[AM05] orthorhombic BaCaMo4O8 (Amm2, No. 38), +3.6% uniaxial strain along [001]: average DOS within approximately ±0.4 eV of the Fermi level = 0.320 states/eV per atom
[DFT-PBEsol] orthorhombic Ir2PtCuAl4 (C222, No. 21) (remark: without LO-TO splitting): highest phonon wavenumber at q = 0 (without LO–TO splitting) = 478 cm⁻¹
[HSEsol] orthorhombic CSi3 (Pmmn, No. 59): average DOS within approximately ±0.4 eV of the Fermi level = 0.041 states/eV per atom, max. Γ phonon freq. (computed cell) = 834.5 cm⁻¹
[WC] tetragonal LaCo2PbSi (I4mm, No. 107): average DOS within approximately ±0.2 eV of the Fermi level = 0.760 states/eV per atom
[DFT-PBEsol] trigonal HfSn2O6 (P-31m, No. 162), +1.2% uniaxial strain along [0001]: strain energy Es = 0.809 meV per atom, uniaxial tensile stress (negative in compression) = 1.799 GPa
[DFT-r2SCAN] monoclinic Zn2Si2P3Sb (C2, No. 5), on the lattice of Cd2Si2P3Sb: mean nearest-neighbor separation = 2.398 Å, average distance from the Zn site to its 4 nearest neighbors = 2.553 Å
[rev-vdW-DF2] hexagonal BN (P-6m2, No. 187), -1.5% uniaxial strain along [1-100]: lowest zone-centre optic mode frequency (negative when imaginary) = 51.80 cm⁻¹
[DFT-r2SCAN] Bi4Se3O4 (Amm2) (remark: doubtful): hole conductivity effective mass (directional harmonic mean) = 0.461 m₀
[DFT-PBEsol] orthorhombic Cr2FePd2 (Cmcm, No. 63): average volume per atom = 12.7 Å³ per atom
[optB88-vdW] ZrVNbN3 (P3m1): average DOS within approximately ±0.2 eV of the Fermi level = 0.626 states/eV per atom
[EAM (force field)] monoclinic CoMo3 (C2/m, No. 12): average volume per atom = 15.0 Å³ per atom
[HLE16] InGa5Al2As8 (R3m): CBM effective mass = 0.05 m₀